Simulation summary

Formula & Symmetry & Case & Functional & Remark & Result \\
\hline
splitting of a free TiF(OH)$_3$ molecule into neutral Ti(OH)$_3$ and F fragments & - & - & ωB97M-V//ωB97X-D3(BJ) & not checked against measurements & bond dissociation energy at 0 K 5.65 eV \\
unpassivated, adsorbate-free Si(001) surface, 2×1 & - & reaction Al (adatom) + Si (top layer) → Al (top layer) + Si (adatom) (incorporation of an adatom), 2.36 nm² slab cell & rev-vdW-DF2//r²SCAN+rVV10 & not checked against measurements & incorporation energy (negative if favourable) 0.01 eV \\
diamond cubic silicon & Fd$\bar{3}$m & substitutional Cr impurity, charge -1, spin 3/2, about C3v symmetry, nucleus: Si with 4 Si at 2.36 Å, 5.95 Å from the atom with the most spin, mean of 6 alike & PBEsol on HSE06 geometries & the isotropic part lacks core polarization & isotropic ²⁹Si hyperfine coupling a 0.59 MHz; axial ²⁹Si hyperfine coupling b (A∥ = a + 2b) 0.29 MHz \\
HF* → F* + H* on Ni/Si-terminated NiSi(111) & - & - & RPBE//rev-vdW-DF2 & not checked against measurements & reaction energy (each species adsorbed separately) -2.01 eV \\